Task: estimate the PET-OMat-S (machine-learned potential) result for a (11-20) slab of MoTi3C3N (R3m) (t_film = 6.0 Å).
Answer: surface energy per unit area 2.82 J/m^2

Q: What does HISS give for the (11-20) surface of AgCuF6 (R-3) (7.9 Å film) (remark: doubtful: it includes the strain energy of another functional's geometry)?
A: The surface energy per unit area is 0.66 J/m^2.

Task: estimate the rev-vdW-DF2 result for a (001) slab of CuBa2O4 (I4/mmm) (t_film = 6.4 Å) (remark: doubtful: it includes the strain energy of another functional's geometry).
Answer: surface energy per unit area 0.49 J/m^2

Task: estimate the N12 result for a (100) slab of AgMgBa (I4/mmm) (t_film = 7.1 Å).
Answer: surface energy per unit area 0.55 J/m^2

Task: estimate the N12 result for the (110) surface of Sc2CrF8 (C2/m) (10.2 Å film) (remark: doubtful: it includes the strain energy of another functional's geometry).
Answer: surface energy per unit area 0.47 J/m^2

Q: What does PBEsol+SOC give for the (110) surface of Mn2CoSb (F-43m) (4.2 Å film)?
A: The surface energy per unit area is 1.56 J/m^2.

Q: What does DFT-r2SCAN give for a (100) slab of In2Ir2Sr (P4/nmm) (t_film = 6.7 Å)?
A: The surface energy per unit area is 1.11 J/m^2.

Q: What does r2SCAN+rVV10 give for a (110) slab of InAsO4 (I41/amd) (t_film = 9.7 Å) (remark: doubtful: it includes the strain energy of another functional's geometry)?
A: The surface energy per unit area is 0.99 J/m^2.

Q: What does r2SCAN+SOC give for a (110) slab of Ag2V3 (I4/mmm) (t_film = 8.5 Å) (remark: doubtful: it includes the strain energy of another functional's geometry)?
A: The surface energy per unit area is 1.82 J/m^2.

Task: estimate the r2SCAN+SOC result for a (100) slab of Ag2Pd (Pnma) (t_film = 11.5 Å) (remark: doubtful: it includes the strain energy of another functional's geometry).
Answer: surface energy per unit area 1.28 J/m^2

Task: estimate the PET-OMAD-S (machine-learned potential) result for a (010) slab of AuSrSbSe3 (P21/m) (t_film = 4.0 Å).
Answer: surface energy per unit area 0.35 J/m^2

Task: estimate the r2SCAN+SOC result for the (010) surface of Nb3Pd (Cmmm) (6.6 Å film).
Answer: surface energy per unit area 2.29 J/m^2

Q: What does DFT-PBEsol give for a (110) slab of FeB-type TiB (t_film = 5.4 Å)?
A: The surface energy per unit area is 3.47 J/m^2.

Q: What does BLYP give for a (11-20) slab of Ni3Co4Ir (P3m1) (t_film = 5.1 Å) (remark: doubtful: it includes the strain energy of another functional's geometry)?
A: The surface energy per unit area is 2.00 J/m^2.

Q: What does EAM (force field) give for a (100) slab of Ag4Ti (I4/m) (t_film = 9.6 Å)?
A: The surface energy per unit area is 1.23 J/m^2.

Q: What does DFT-HSE06 give for a (10-10) slab of Pt3SrSi2 (P63/mmc) (t_film = 7.2 Å) (remark: doubtful: it includes the strain energy of another functional's geometry)?
A: The surface energy per unit area is 1.49 J/m^2.